Computed values

- orthorhombic MgGaBO₄ (space group No. 74): r²SCAN magnetic moment 0.00 μB per atom
- orthorhombic Rb₂Lu₂Ti₃O₁₀ (space group No. 61): r²SCAN bulk modulus 94 GPa